Crystal  Space group  Functional  Calculated VBM–CBM gap [eV]
V5Al4  I4/mmm  HISS  0.00